Calculated properties

compound & symmetry & system & method & cross-section σ at the first cobalt K-edge NEXAFS peak with a full 1s hole [Mb] \\
\hline
Ti2Co3RhIn2 & P4/nmm & element: Co, hole: whole & r2SCAN, with a whole hole & 0.033 \\